Simulation summary

formula  case  functional  remark  result
amorphous In-Ga-Zn oxide (In:Ga:Zn = 1:4:1)  Ga atom (neighbours O at 1.84, 1.88, 1.93, 1.94 and 2.17 Å; nearest metal Zn at 2.90 Å; 2.62 Å from the defect) at interstitial H (charge +1; as a hydroxyl; nearest metals Zn at 2.5 Å, Ga at 2.5 Å, Ga at 2.6 Å, Zn at 2.6 Å and Ga at 2.7 Å)  HSE06 on r2SCAN geometries  such values missed their lab check; a learned potential made the glass; the sign means little, as η is near 1  C_Q(⁷¹Ga) 14.9 MHz; EFG asymmetry parameter η 0.97
non-crystalline In-Ga oxide of metal composition In:Ga = 2:1  Ga atom (bonded to 5 O; 3.84 Å from the defect) at an O vacancy (charge +2; the missing O was bonded to 2 In and 2 Ga; nearest metals In at 1.8 Å, Ga at 2.1 Å, In at 2.2 Å, Ga at 2.6 Å and Ga at 3.4 Å)  DFT-r2SCAN  such values missed their lab check; a learned potential made the glass; includes a lasting rearrangement of the glass  C_Q(⁷¹Ga) -16.3 MHz; EFG asymmetry parameter η 0.82
non-crystalline In-Ga oxide of metal composition In:Ga = 1:5  Ga atom (bonded to 4 O at 1.80 to 1.89 Å), melt-quench model no. 7, without defects  LAK on r2SCAN geometries  such values missed their lab check; a learned potential made the glass; the sign means little, as η is near 1  C_Q(⁷¹Ga) 16.7 MHz
non-crystalline Ga-Zn oxide of metal composition Ga:Zn = 5:1  Ga atom (bonded to 4 O; to 5 O without the defect; 2.26 Å from the defect) at an O vacancy holding two H (charge +2; as one H on metal and a hydroxyl; the missing O was bonded to 3 Ga; nearest metals Ga at 1.6 Å, Ga at 2.6 Å, Ga at 3.0 Å, Ga at 3.3 Å and Ga at 3.3 Å)  LAK on r2SCAN geometries  such values missed their lab check; a learned potential made the glass; the sign means little, as η is near 1  C_Q(⁷¹Ga) -23.8 MHz
non-crystalline In-Ga oxide of metal composition In:Ga = 1:2  Ga atom (bonded to 4 O; 3.86 Å from the defect) at an O vacancy (charge +2; the missing O was bonded to 1 In and 2 Ga; nearest metals Ga at 2.1 Å, In at 2.1 Å, Ga at 2.2 Å, Ga at 2.6 Å and Ga at 3.4 Å)  HSE06 on r2SCAN geometries  such values missed their lab check; a learned potential made the glass  C_Q(⁷¹Ga) 22.6 MHz
non-crystalline In-Ga oxide of metal composition In:Ga = 1:1  Ga atom (bonded to 5 O; 3.86 Å from the defect) at an O vacancy holding one H (charge +1; as H on metal; the missing O was bonded to 1 In and 2 Ga; nearest metals Ga at 1.9 Å, Ga at 1.9 Å, In at 2.4 Å, In at 3.4 Å and Ga at 3.5 Å)  HSE06 on r2SCAN geometries  such values missed their lab check; a learned potential made the glass  C_Q(⁷¹Ga) -11.3 MHz
amorphous Ga-Zn oxide (Ga:Zn = 2:1)  Ga atom (bonded to 4 O at 1.83 to 1.91 Å), defect-free, quenched sample 3  r2SCAN with semicore states  such values missed their lab check; a learned potential made the glass; the sign means little, as η is near 1  C_Q(⁷¹Ga) -16.1 MHz
non-crystalline Ga-Zn oxide of metal composition Ga:Zn = 1:1  Ga atom (bonded to 4 O at 1.80 to 1.90 Å) (the higher in coupling of 2 such), melt-quench model no. 4, without defects  LAK on r2SCAN geometries  such values missed their lab check; a learned potential made the glass; the sign means little, as η is near 1  C_Q(⁷¹Ga) 13.4 MHz
non-crystalline Ga-Zn oxide of metal composition Ga:Zn = 1:2  Ga atom (bonded to 4 O; 2.65 Å from the defect) at an O vacancy (charge +2; the missing O was bonded to 2 Ga and 2 Zn; nearest metals Zn at 2.1 Å, Ga at 2.5 Å, Ga at 2.6 Å, Ga at 2.6 Å and Zn at 2.7 Å)  HSE06 on r2SCAN geometries  such values missed their lab check; a learned potential made the glass  C_Q(⁷¹Ga) 24.4 MHz
amorphous InGaZnO4 of low density (5.24 g/cm³)  Ga atom (bonded to 4 O; 3.20 Å from the defect) at an O vacancy with one H 2.6 Å away (charge -1; as H on metal; the missing O was bonded to 2 In and 2 Zn; the metals nearest to the vacant site are In at 1.6 Å, In at 2.0 Å, Zn at 2.2 Å, Zn at 2.3 Å and Ga at 3.4 Å)  LAK on r2SCAN geometries  such values missed their lab check; a learned potential made the glass; metals trap two of the electrons, and in HSE06 such forms are almost never as stable as charge +1  C_Q(⁷¹Ga) 25.5 MHz
a-Ga2O3  Ga atom (bonded to 5 O at 1.90 to 1.93 Å), melt-quench model no. 7, without defects  r2SCAN with semicore states  such values missed their lab check; a learned potential made the glass  C_Q(⁷¹Ga) -16.6 MHz
amorphous mixed oxide of indium, gallium and zinc in the atomic proportions 2:1:3  Ga atom (bonded to 4 O at 1.83 to 1.87 Å) (the higher in coupling of 2 such), melt-quench model no. 4, without defects  LAK on r2SCAN geometries  such values missed their lab check; a learned potential made the glass  C_Q(⁷¹Ga) 14.5 MHz
amorphous mixed oxide of indium, gallium and zinc in the atomic proportions 1:2:1  Ga atom (bonded to 4 O; to 5 O without the defect; 2.51 Å from the defect) at an O vacancy holding one H (charge +1; as H on metal; the missing O was bonded to 2 In, 1 Ga and 1 Zn; nearest metals Zn at 2.0 Å, In at 2.2 Å, In at 2.3 Å, Ga at 2.5 Å and In at 3.3 Å)  DFT-r2SCAN  such values missed their lab check; a learned potential made the glass  C_Q(⁷¹Ga) 12.6 MHz; EFG asymmetry parameter η 0.45
amorphous In-Ga-Zn oxide (In:Ga:Zn = 1:3:6)  Ga atom (bonded to 5 O at 1.79 to 2.27 Å), defect-free, quenched sample 5  LAK on r2SCAN geometries  such values missed their lab check; a learned potential made the glass; the sign means little, as η is near 1  C_Q(⁷¹Ga) 28.3 MHz
amorphous mixed oxide of indium, gallium and zinc in the atomic proportions 2:3:1  Ga atom (bonded to 5 O; to 6 O without the defect; 2.20 Å from the defect) at an O vacancy (charge 0; the missing O was bonded to 2 In and 2 Ga; nearest metals Ga at 1.6 Å, In at 2.0 Å, In at 2.2 Å, Ga at 2.2 Å and Zn at 3.5 Å)  DFT-r2SCAN  such values missed their lab check; a learned potential made the glass  C_Q(⁷¹Ga) 17.8 MHz; EFG asymmetry parameter η 0.73